{"formula": "tetragonal Li4SSe", "sg": "P4/mmm, #123", "case": "P(S) defect, substitution level 1/4", "xc": "SevenNet-0 (machine-learned potential)", "substitution energy [eV]": 2.33}